First-principles data

Compound & Space group & Theory & Formation energy [eV atom⁻¹] \\
\hline
rubidium thallium zinc oxide (Rb$_{3}$TlZn$_{6}$O$_{8}$) & P2$_{1}$, monoclinic & r2SCAN & -1.46 \\
CaGe5(P2Se6)3 & Pc & r2SCAN+rVV10 & -0.30 \\